Simulation summary

the gas-phase reaction TiCl2(OiPr)2 → TiCl2(OiPr) + OiPr by ωB97M-V//PBE0-D3(BJ) (remark: not checked against measurements; unsure, as CCSD(T) disagrees) -> DH_298 (bond dissociation enthalpy) 382.1 kJ mol⁻¹, reaction Gibbs energy, ΔrG, at T = 298 K and p = 1 bar 323 kJ mol⁻¹, reaction Gibbs energy, ΔrG, at T = 500 K and p = 1 bar 280 kJ mol⁻¹, reaction Gibbs energy, ΔrG, at T = 700 K and p = 1 bar 237 kJ mol⁻¹